Simulation summary

formula & symmetry & case & method & result \\
\hline
NiHgF$_6$ & R$\bar{3}$ & substitutional Ga on the Hg site, on 1 of 4 sublattice sites & r2SCAN meta-GGA & lattice constant a 4.944 Å; lattice constant c 13.85 Å; mean distance from the doped site to its 6 nearest neighbours 1.932 Å; change in volume per atom -2.566 % \\
Au$_2$Zn$_3$Sn$_2$ & P6$_3$/mmc & substitutional Ga on the Sn site, on 1 of 12 sublattice sites & r2SCAN meta-GGA & lattice constant a 4.479 Å; lattice constant c 15.79 Å; mean distance from the doped site to its 7 nearest neighbours 2.806 Å; change in volume per atom -1.087 % \\
Na3TaS4 & I-42m & Ca substituting for Na (site 1 of 2), 1 in 15 & r2SCAN meta-GGA & lattice constant a 6.155 Å; lattice constant c 11.85 Å; mean distance from the doped site to its 4 nearest neighbours 2.749 Å; change in volume per atom -0.146 % \\
Ag2ZnGeTe4 & I-42m & Bi substituting for Te, 1 in 16 & r2SCAN meta-GGA & lattice constant a 6.138 Å; lattice constant c 13.04 Å; mean distance from the doped site to its 4 nearest neighbours 2.773 Å; change in volume per atom 0.204 % \\
ramsdellite TiO$_2$ & Pnma & substitutional Mg on the Ti site, on 1 of 8 sublattice sites & HSE06 hybrid DFT & lattice constant a 9.609 Å; lattice constant b 2.973 Å; lattice constant c 4.930 Å; mean distance from the doped site to its 6 nearest neighbours 2.060 Å; change in volume per atom 3.266 % \\
WMo3Se6Te2 & P-6m2 & - & r2SCAN+rVV10 & lattice constant a 3.362 Å; lattice constant c 26.75 Å \\
AgCu$_3$ & R$\bar{3}$m & - & r2SCAN meta-GGA & lattice constant a 2.670 Å; lattice constant c 50.85 Å \\
L10 CoPt & P4/mmm & substitutional Sn on the Pt site, on 1 of 16 sublattice sites & r2SCAN meta-GGA & lattice constant a 2.685 Å; lattice constant c 3.748 Å; mean distance from the doped site to its 12 nearest neighbours 2.736 Å; change in volume per atom 1.254 % \\